Calculated properties

crystal  space group  system  functional  remark  result
individual Mg atom on a free-standing 1H-MoTe₂ membrane with a single-atom Mo vacancy  -  where it lands  r²SCAN+rVV10  -  Bader effective charge of Mg, positive for electron loss 1.63 e; r_min(Mg–Te) 2.79 Å
monoclinic-phase HfO₂(1̄11) with no adsorbates  -  reaction TiCl3* → TiCl2* + Cl* (further dissociation; following TiCl4 → TiCl3* + Cl*; the grafted Ti is bonded to two O of the surface), 1.31 nm² cell  transition-state theory on ωB97M-V//r²SCAN+rVV10  not checked against measurements  common logarithm of the reaction rate constant over the barrier (s⁻¹) at T = 100 °C 11.3; common logarithm of the reaction rate constant over the barrier (s⁻¹) at T = 200 °C 11.5; common logarithm of the reaction rate constant over the barrier (s⁻¹) at T = 300 °C 11.7; common logarithm of the reaction rate constant over the barrier (s⁻¹) at T = 400 °C 11.8
N3≡Si• + SH near the polar-face Si₃N₄/GaN interface  -  1.0 Å into the amorphous Si3N4 from interface 2, the N face, (000-1), of GaN against Si3N4  TASK  one site in one model; a lower structure may be missing; the passivant also bonds to other atoms; the passivant doesn't stay bonded at the defect; the defect moves or rebonds away from this site; a nearby site is lower; a lower state of another sort isn't counted; the same calculation in HSE06 missed its lab check  E(+2/0) − EV, with EV of GaN 1.62 eV
corundum (alumina)  -  complex of Hf incorporated on the Al sublattice and Mg incorporated on the Al sublattice, charge +1, spin 1/2, about C1 symmetry, nucleus: Hf with 6 O at 1.97 to 2.14 Å, part of the defect, 4.34 Å from the atom with the most spin  HSE06  the isotropic part lacks core polarization  smallest-magnitude principal value of the ¹⁷⁷Hf hyperfine tensor 0.00 MHz; hafnium-177 hyperfine interaction tensor eigenvalue with the middle absolute value -0.01 MHz; largest-magnitude principal value of the ¹⁷⁷Hf hyperfine tensor 0.77 MHz
β-silicon nitride  P6₃/m, no. 176  complex of Mg incorporated on the Si sublattice and Si on the N site, charge 0, spin 1/2, on the N site with 3 Si at a mean 1.73 Å, about Cs symmetry, nucleus: Si with 3 N at 1.74 to 1.77 Å and 1 Mg at 2.45 Å, 3.11 Å from the atom with the most spin  DD-PBE0 on HSE06 geometries  the isotropic part lacks core polarization  isotropic hyperfine interaction with the ²⁹Si nucleus -548 MHz; ²⁹Si anisotropic HFCC A_aniso (A∥ = A_iso + 2A_aniso) -34.8 MHz
a-InGaZnO (In:Ga:Zn = 2:2:1) with one O atom replaced by Cl  -  at an O site originally bonded to Ga at 1.93 Å, In at 2.09 Å, Zn at 2.15 Å, In at 2.15 Å  HSE06 (relaxed in HSE06)  a learned potential made the glass; not checked against measurements; one site in one model; one of its charges may have a lower form; includes a lasting rearrangement of the glass  (+1/-1) transition level below the conduction band -0.44 eV
zircon (ZrSiO₄)  -  complex of the O vacancy and H in an interstitial position, charge -3, C1 symmetry, local vibrational mode: the 2nd highest of 3  RPBE at r²SCAN's lattice  -  harm. freq. 1225 cm^-1
a-InGaZnO₄ (cooling rate 3 K/ps)  -  defect-free  r²SCAN with semicore states  such values missed their lab check, which had only other elements; a learned potential made the glass  ¹¹⁵In C_Q magnitude averaged over sites and over 8 quenched models 223 MHz; average magnitude of the ¹¹⁵In quadrupole coupling constant C_Q, lowest of 8 melt-quenched structures 196 MHz; mean absolute C_Q(¹¹⁵In), max. of 8 quenched samples 247 MHz; sample-to-sample 1σ of the mean ¹¹⁵In quadrupolar coupling strength C_Q, 8 quenched samples 15 MHz
wurtzite AlN  P63mc  Ti on Al's site next to interstitial H, net spin 0 μB at charge 0 and 1 μB at charge -1  HSE06  -  mass-weighted structural difference ΔQ = (Σ mi ΔR_i²)^½ between charge states 0 and -1 0.87 amu^½ Å; maximum ionic displacement between the 0 and -1 charge states 0.09 Å
pristine ruthenium (0001) substrate  -  C atom (bonded to 3 C) of intact adsorbed Pt(MeCp)Me3, coverage 0.99 per nm²  PBEsol ΔSCF on r²SCAN+rVV10 geometries  not checked against measurements; partly dissociated, with a bond stretched by over 18%; at best metastable, as a reacted form is lower  core-level C 1s binding-energy shift (relative to C bonded to 3 C and Pt in gaseous Pt(MeCp)Me3, after adding the adsorbate-free surface's work function) -1.32 eV
α-calcium fluoride  -  complex of La incorporated on the Ca sublattice and O incorporated on the F sublattice, in its lowest form at each charge  DD-r²SCAN  not checked against measurements  isotropic elastic dipole in charge state 0 (positive for lattice expansion) 6.5 eV
wet-etch cleavage of the Si-C bond of SiF₃-CH₂NH₂ by F⁻ in water (cluster stand-in for an as-deposited or plasma-exposed low-k film)  -  3 further explicit waters, etchant at 1 mol/L, associative path  DLPNO-CCSD(T)/CBS//B3LYP-D4 plus ωB97M-V/SMD solvation  this method missed its lab check  reactant-complex free energy at 25 °C, referenced to the free reactants 37.9 kJ mol⁻¹; ΔG(INT1, adduct) at 25 °C relative to separated reactants -38.5 kJ mol⁻¹; G(TS2) − ΣG(isolated reactants) for the Si–F bond-forming step at 25 °C -6.3 kJ mol⁻¹; G_rel of intermediate 2 (adduct, 25 °C, reference: reactants at infinite separation) -32.3 kJ mol⁻¹; Gibbs energy of the third transition state relative to the separated reactants (Si-C breaks and 3 H transfers, 25 °C) 78.2 kJ/mol; product-complex free energy at 25 °C, referenced to the free reactants -131.3 kJ mol⁻¹